Computed values

Formula & Space group & Method & Result \\
\hline
CaPbTe2 & P4/mmm & PBEsol & density ρ 6.396 g/cc; average nearest-neighbor distance ⟨d$_{NN}$⟩ 3.190 Å; mean nearest-neighbour (NN) distance of calcium for a coordination number of 6 3.195 Å; mean nearest-neighbour (NN) distance of lead for a coordination number of 6 3.195 Å \\
IrRu$_{5}$ intermetallic & P$\bar{6}$m2, hexagonal & PBEsol & basal-plane ρ$_{e}$-ph at room temperature 7.116 uOhm cm; phonon-limited electrical resistivity ρ$_{c}$ at room temperature 7.129 uOhm cm; λ$_{e}$-ph 0.420; average distance an electron travels between collisions at room temperature 8.088 nm \\